Computed values

compound  symmetry  method  K_0 [GPa]
Ca3Ga2Sn4  C2/m, #12  DFT-r2SCAN  44